Simulation summary

| compound | symmetry | functional | ΔH_f [eV per atom] |
|---|---|---|---|
| CaLaPt2Zn4 | Amm2 | DFT-r2SCAN | -0.7 |
| AlCrCl6 | C2 | r2SCAN+U+rVV10 | -1.6 |
| orthorhombic AlRh5Nb2 | Pbam, #55 | DFT-r2SCAN | -0.7 |
| tetragonal RhCo4Hf5 | P4/mmm, #123 | DFT-r2SCAN | -0.5 |
| Sr14Al8Ge3 | R-3 | DFT-r2SCAN | -0.4 |
| Ti3Mn5P4 | Pm | DFT-r2SCAN | -0.9 |
| tetragonal PbLi2GeSe4 | I-42m, #121 | DFT-r2SCAN | -0.8 |
| tetragonal Pd3Ni4Co | I4/mmm, #139 | DFT-r2SCAN | 0.0 |
| tetragonal PbTe3 | I4/mmm, #139 | r2SCAN+rVV10 | -0.1 |
| tetragonal Ga4AuPd3Y2 | P-4m2, #115 | DFT-r2SCAN | -0.8 |
| rhombohedral ScCe3Rb4S8 | R-3m, #166 | r2SCAN+rVV10 | -2.1 |
| cubic ZnAg6Ba12 | Im-3, #204 | DFT-r2SCAN | -0.2 |
| orthorhombic OsMg2H4 | Cmcm, #63 | DFT-r2SCAN | -0.4 |
| tetragonal CdRu4Sc5 | P4/mmm, #123 | DFT-r2SCAN | -0.6 |
| monoclinic GdCBr | C2/m, #12 | r2SCAN+rVV10 | -1.3 |
| monoclinic WMnZn2O6 | P21/c, #14 | r2SCAN+U | -1.9 |